With PBEsol+DMFT, we obtain for a monoclinic PtNi3(0 1 0) slab (C2/m, no. 12) (3.9 Å thick film) a largest persistent d-electron local moment in the paramagnet of 0.710 μ_B, a largest instantaneous d-electron local moment of 1.050 μ_B and a quasiparticle mass enhancement factor m*/mb of 3.255. With PBEsol, we obtain for Sc2Cr2CSi2 (C2/m) an average volume per atom of 13.9 A^3/atom. Calculations on hexagonal ScPd2Sn (P63/mmc, no. 194) with MS0 (remark: doubtful: it includes the strain energy of another functional's geometry) yield a heat of formation of -0.96 eV per atom. Calculations on triclinic Pd2Cd (P-1, no. 2) with HSE06 yield a density of states within about 0.4 eV of the Fermi energy of 0.251 states/eV per atom. With r²SCAN, we obtain for a neutral missing Ga atom (next to 2 Ga and 8 Nb) in triclinic Nb10Ga3Sn3 (P1, no. 1) (pure-element reservoirs, 32-atom supercell) a formation enthalpy of 3.30 eV. With r²SCAN, we obtain for Ta on the Al site (next to 3 C) in rhombohedral Al8C3N4 (R-3m, no. 166) (1/24 substitution) a substitution energy of 1.20 eV. Calculations on monoclinic Mg5VO6 (C2/m, no. 12) with r²SCAN yield a largest atomic spin magnetic moment of 2.374 μ_B. With r2SCAN+rVV10, we obtain for a monoclinic Mg2AgInSe4(0 1 0) slab (Cm, no. 8) (10.6 Å thick film) an ionization potential of 5.58 eV. With PBEsol, we obtain for an orthorhombic Ge2Si(1 1 0) slab (Cmc21, no. 36) (11.8-Å-thick slab passivated with hydrogen) a theoretical lowest direct band-gap energy E_dir of 1.268 eV. Calculations on orthorhombic IrGeP (Pmn21, no. 31) with PET-OMat-S (machine-learned potential) yield a Hill-averaged shear modulus GH of 100.3 GPa, an E_VRH of 249.3 GPa, a ν (Hill average) of 0.243, a vL (polycrystal) of 5.413 km s⁻¹, a vt (polycrystal) of 3.155 km s⁻¹ and a Debye temperature from elastic constants of 411.4 K. With r²SCAN, we obtain for monoclinic Ba5BiSbO2 (Cm, no. 8) an average electron effective mass of 0.81 mₑ. Calculations on YbHCl (P4/nmm) with HSE06 yield an average volume per atom of 17.1 A^3/atom. Calculations on a neutral Ni antisite on the Pd site (next to 2 Ni, 2 Pd and 8 Pt) in monoclinic Pt4Pd3Ni (C2/m, no. 12) (supercell size: 32 atoms) with r²SCAN yield a mean outward relaxation of the nearest neighbours around the defect of -0.041 Å and a maximum host-atom displacement of 0.123 Å. Calculations on Cu2InAlTe4 (I-42m) with HSE06 yield a heat of formation of -0.47 eV per atom. With r²SCAN, we obtain for In on the Mg site in monoclinic Mg2TeO5 (C2/c, no. 15) (doped with 8.33% indium) a theoretical widest band gap in the vicinity of the Fermi level of 2.800 eV and a theoretical E_LUMO − E_HOMO of 0.000 eV. Calculations on Zn on the Ni site in cubic CuNiP (F-43m, no. 216) (1/8 substitution) with PET-OMat-S (machine-learned potential) yield a substitution energy of 0.59 eV. With PBEsol, we obtain for BaIr2Sn2 (I4/mmm) an average volume per atom of 23.3 A^3/atom. Calculations on a tetragonal FeCo4Ni4(0 0 1) slab (I4/mmm, no. 139) (5.2 Å thick film) with PBEsol+SOC yield a work function Φ of 4.87 eV. With PET-MAD-S 1.6 (machine-learned potential), we obtain for a neutral Cr antisite on the B site in tetragonal Cr3B2 (P4/mbm, no. 127) (in the boron-rich limit, using a cell of 30 atoms) a formation enthalpy of 4.87 eV. Calculations on a neutral Sb-on-Ga antisite in Nb5GaSb2 (C2/c) (32-atom cell, from the pure elements) with PET-MAD-S 1.6 (machine-learned potential) yield a formation enthalpy of 0.97 eV. Calculations on a neutral missing C atom (site 2 of 2) in monoclinic Y8C4Bi (C2/m, no. 12) (supercell size: 26 atoms) with vdW-DF yield a density of states within about 0.4 eV of the Fermi energy of 0.842 states/eV per atom. With optB88-vdW, we obtain for a 2D form of triclinic Re2SSeTe2 (P-1, no. 2) (2-layer) a theoretical lowest direct band-gap energy E_dir of 1.078 eV. Calculations on a hexagonal LaAgPb(11-20) slab (P63mc, no. 186) (4.9 Å thick film) with HSE06 yield a theoretical energy band gap of 0.43 eV. Calculations on a 2D form of monoclinic ScSb3Se4Te2 (Pm, no. 6) (1L) with SevenNet-0+D3(BJ) (machine-learned potential) yield a cleaving energy of 0.42 J m⁻². Calculations on Tl on the In site in tetragonal Ba2AuInO4 (P4/mmm, no. 123) (1/4 substitution) with r2SCAN+rVV10 yield a substitution energy of 3.16 eV. Calculations on a monoclinic Cs3BAs2(1 1 0) slab (C2/c, no. 15) (20.2 Å thick film) with r2SCAN+SOC (remark: doubtful: it includes the strain energy of another functional's geometry) yield a surface energy per unit area of 0.19 J m⁻². Calculations on neutral interstitial N in tetragonal Sr8PtBi5 (I-4, no. 82) (pure-element reservoirs, 28-atom supercell) with r²SCAN yield a formation enthalpy of 0.05 eV. With PET-OMat-S (machine-learned potential), we obtain for Zr4N (Cmce) a lowest optical phonon frequency at Γ (imaginary shown as negative) of 72.63 1/cm. Calculations on Ga substituting for Al in LaAg6Al2 (P4/mmm) (1 in 8) with r2SCAN+SOC yield a density of states within about 0.4 eV of the Fermi energy of 0.404 states/eV per atom. Calculations on tetragonal Ga5As4Sb (I-4m2, no. 119) with r²SCAN yield a hole effective mass (harmonic mean over directions) of 0.097 mₑ. Calculations on the (100) surface of CaCo2Si2 (I4/mmm) (11.5 Å film) with HSE06 yield a work function Φ of 4.01 eV. Calculations on a neutral Zn antisite on the As site (next to 1 Hf, 2 La and 3 Zn) in monoclinic LaZnHfAs3 (P21/m, no. 11) (pure-element reservoirs, 24-atom supercell) with OFR2 (remark: doubtful: it includes the strain energy of another functional's geometry) yield a formation enthalpy of 2.31 eV.